DFT results

| Formula | Space group | System | Theory | Result |
|---|---|---|---|---|
| Tm5Pt2Te2 | Cmcm | temperature: 300 | r2SCAN | share of the heat-carrying phonons' scattering that is by four-phonon collisions at 300 K by the Boltzmann equation in r2SCAN 10.6 %; free path beyond which half of the heat is carried at 300 K by the Boltzmann equation in r2SCAN 8.0 nm |
| Mn4RhS8 | R3m | temperature: 300 | r2SCAN | share of the heat-carrying phonons' scattering that is by four-phonon collisions at 300 K by the Boltzmann equation in r2SCAN 2.8 %; free path beyond which half of the heat is carried at 300 K by the Boltzmann equation in r2SCAN 56.9 nm |
| kesterite Cu2ZnSnSe4 | I-4 | temperature: 300 | r2SCAN | share of the heat-carrying phonons' scattering that is by four-phonon collisions at 300 K by the Boltzmann equation in r2SCAN 16.4 %; free path beyond which half of the heat is carried at 300 K by the Boltzmann equation in r2SCAN 224.2 nm |
| Sc2GeSe | I41/amd | temperature: 300 | r²SCAN+rVV10 | share of the heat-carrying phonons' scattering that is by four-phonon collisions at 300 K by the Boltzmann equation in r2SCAN 9.0 %; free path beyond which half of the heat is carried at 300 K by the Boltzmann equation in r2SCAN 36.3 nm |
| Cd4Al6O12Te | I-43m | - | r2SCAN | share of the heat-carrying phonons' scattering that is by four-phonon collisions at 300 K by the Boltzmann equation in r2SCAN 7.0 % |
| Sc3AsTe3 | P21/m | temperature: 300 | r2SCAN | share of the heat-carrying phonons' scattering that is by four-phonon collisions at 300 K by the Boltzmann equation in r2SCAN 4.4 %; free path beyond which half of the heat is carried at 300 K by the Boltzmann equation in r2SCAN 41.5 nm |
| Y2MnFeO6 | P21/c | temperature: 300 | r2SCAN | share of the heat-carrying phonons' scattering that is by four-phonon collisions at 300 K by the Boltzmann equation in r2SCAN 5.4 %; free path beyond which half of the heat is carried at 300 K by the Boltzmann equation in r2SCAN 34.7 nm |
| Pd6Ag3Te | P2/m | temperature: 300 | r2SCAN | share of the heat-carrying phonons' scattering that is by four-phonon collisions at 300 K by the Boltzmann equation in r2SCAN 14.4 %; free path beyond which half of the heat is carried at 300 K by the Boltzmann equation in r2SCAN 3.8 nm |
| Y2CTe | R-3m | temperature: 300 | r2SCAN | share of the heat-carrying phonons' scattering that is by four-phonon collisions at 300 K by the Boltzmann equation in r2SCAN 7.4 %; free path beyond which half of the heat is carried at 300 K by the Boltzmann equation in r2SCAN 16.3 nm |
| telluronevskite (Bi3TeSe2) | P-3m1 | temperature: 300 | r²SCAN+rVV10 | share of the heat-carrying phonons' scattering that is by four-phonon collisions at 300 K by the Boltzmann equation in r2SCAN 10.3 %; free path beyond which half of the heat is carried at 300 K by the Boltzmann equation in r2SCAN 16.7 nm |
| Sn5Te6 | C2/m | temperature: 300 | r2SCAN | share of the heat-carrying phonons' scattering that is by four-phonon collisions at 300 K by the Boltzmann equation in r2SCAN 13.9 %; free path beyond which half of the heat is carried at 300 K by the Boltzmann equation in r2SCAN 10.7 nm; rise in the lattice thermal conductivity in r2SCAN at 300 K with one isotope of each element 0.4 % |
| Y5Te4I | I4/m | temperature: 300 | r²SCAN+rVV10 | share of the heat-carrying phonons' scattering that is by four-phonon collisions at 300 K by the Boltzmann equation in r2SCAN 19.3 %; free path beyond which half of the heat is carried at 300 K by the Boltzmann equation in r2SCAN 4.9 nm |
| Ho2C2Te | C2/m | temperature: 300 | r2SCAN | share of the heat-carrying phonons' scattering that is by four-phonon collisions at 300 K by the Boltzmann equation in r2SCAN 14.0 %; free path beyond which half of the heat is carried at 300 K by the Boltzmann equation in r2SCAN 22.3 nm |
| InSbTe3 | P21/m | temperature: 300 | r²SCAN+rVV10 | share of the heat-carrying phonons' scattering that is by four-phonon collisions at 300 K by the Boltzmann equation in r2SCAN 6.5 %; free path beyond which half of the heat is carried at 300 K by the Boltzmann equation in r2SCAN 30.7 nm |
| BiSb3Te3 | R3m | temperature: 300 | r²SCAN+rVV10 | share of the heat-carrying phonons' scattering that is by four-phonon collisions at 300 K by the Boltzmann equation in r2SCAN 12.8 %; free path beyond which half of the heat is carried at 300 K by the Boltzmann equation in r2SCAN 11.5 nm |
| Cu2InS3 | Cc | temperature: 300 | r²SCAN+rVV10 | share of the heat-carrying phonons' scattering that is by four-phonon collisions at 300 K by the Boltzmann equation in r2SCAN 20.4 %; free path beyond which half of the heat is carried at 300 K by the Boltzmann equation in r2SCAN 187.5 nm |
| GeSe | Cmcm | - | r²SCAN+D4 | share of the heat-carrying phonons' scattering that is by four-phonon collisions at 300 K by the Boltzmann equation in r2SCAN 27.6 %; free path beyond which half of the heat is carried at 300 K by the Boltzmann equation in r2SCAN 18.1 nm; rise in the lattice thermal conductivity in r2SCAN with dispersion forces at 300 K with one isotope of each element 3.6 % |
| La3Cu3Sb4 | I-43d | - | r2SCAN | share of the heat-carrying phonons' scattering that is by four-phonon collisions at 300 K by the Boltzmann equation in r2SCAN 8.4 % |
| MgMnTe2 | I-42d | temperature: 300 | r2SCAN | share of the heat-carrying phonons' scattering that is by four-phonon collisions at 300 K by the Boltzmann equation in r2SCAN 26.4 %; free path beyond which half of the heat is carried at 300 K by the Boltzmann equation in r2SCAN 303.7 nm; rise in the lattice thermal conductivity in r2SCAN at 300 K with one isotope of each element 2.88 % |
| Ge5Te6 | P-3m1 | temperature: 300, grain: 20 | r²SCAN+rVV10 | share of the heat-carrying phonons' scattering that is by four-phonon collisions at 300 K by the Boltzmann equation in r2SCAN 11.8 %; free path beyond which half of the heat is carried at 300 K by the Boltzmann equation in r2SCAN 10.8 nm |
| Y2PbTe | R-3m | temperature: 300 | r²SCAN+rVV10 | share of the heat-carrying phonons' scattering that is by four-phonon collisions at 300 K by the Boltzmann equation in r2SCAN 9.6 %; free path beyond which half of the heat is carried at 300 K by the Boltzmann equation in r2SCAN 40.6 nm |
| LiNbO3-type FeInO3 | R3c | temperature: 300 | r2SCAN | share of the heat-carrying phonons' scattering that is by four-phonon collisions at 300 K by the Boltzmann equation in r2SCAN 5.2 %; free path beyond which half of the heat is carried at 300 K by the Boltzmann equation in r2SCAN 84.2 nm |
| CoPd2F9 | P-3 | temperature: 300 | r2SCAN | share of the heat-carrying phonons' scattering that is by four-phonon collisions at 300 K by the Boltzmann equation in r2SCAN 6.5 %; free path beyond which half of the heat is carried at 300 K by the Boltzmann equation in r2SCAN 37.8 nm; rise in the lattice thermal conductivity in r2SCAN at 300 K with one isotope of each element 0.41 % |
| ordered Sc1.5Al0.5N | Cmcm | temperature: 300 | r2SCAN | share of the heat-carrying phonons' scattering that is by four-phonon collisions at 300 K by the Boltzmann equation in r2SCAN 6.9 %; free path beyond which half of the heat is carried at 300 K by the Boltzmann equation in r2SCAN 35.2 nm; rise in the lattice thermal conductivity in r2SCAN at 300 K with one isotope of each element 0.03 % |
| LaMnSbO6 | P-31c | temperature: 300 | r2SCAN | share of the heat-carrying phonons' scattering that is by four-phonon collisions at 300 K by the Boltzmann equation in r2SCAN 4.9 %; free path beyond which half of the heat is carried at 300 K by the Boltzmann equation in r2SCAN 21.8 nm |
| SnVO4 | I41md | temperature: 300 | r2SCAN | share of the heat-carrying phonons' scattering that is by four-phonon collisions at 300 K by the Boltzmann equation in r2SCAN 27.6 %; free path beyond which half of the heat is carried at 300 K by the Boltzmann equation in r2SCAN 3.1 nm |
| Sr5Bi3O | Pnma | temperature: 300 | r²SCAN+rVV10 | share of the heat-carrying phonons' scattering that is by four-phonon collisions at 300 K by the Boltzmann equation in r2SCAN 7.4 %; free path beyond which half of the heat is carried at 300 K by the Boltzmann equation in r2SCAN 20.3 nm |
| CaGd2Te4 | I-42d | temperature: 300 | r2SCAN | share of the heat-carrying phonons' scattering that is by four-phonon collisions at 300 K by the Boltzmann equation in r2SCAN 17.3 %; free path beyond which half of the heat is carried at 300 K by the Boltzmann equation in r2SCAN 1.6 nm |
| ScAsS | Pnma | temperature: 300 | r2SCAN | share of the heat-carrying phonons' scattering that is by four-phonon collisions at 300 K by the Boltzmann equation in r2SCAN 13.8 %; free path beyond which half of the heat is carried at 300 K by the Boltzmann equation in r2SCAN 15.2 nm |
| Y2NiMnO6 | P21/c | temperature: 300 | r2SCAN | share of the heat-carrying phonons' scattering that is by four-phonon collisions at 300 K by the Boltzmann equation in r2SCAN 4.9 %; free path beyond which half of the heat is carried at 300 K by the Boltzmann equation in r2SCAN 53.8 nm |
| Bi8Te3 | R-3m | - | r²SCAN+D4 | share of the heat-carrying phonons' scattering that is by four-phonon collisions at 300 K by the Boltzmann equation in r2SCAN 23.5 %; free path beyond which half of the heat is carried at 300 K by the Boltzmann equation in r2SCAN 16.2 nm |
| TiMoN2 | P63/mmc | temperature: 300 | r2SCAN | share of the heat-carrying phonons' scattering that is by four-phonon collisions at 300 K by the Boltzmann equation in r2SCAN 11.0 %; free path beyond which half of the heat is carried at 300 K by the Boltzmann equation in r2SCAN 12.8 nm |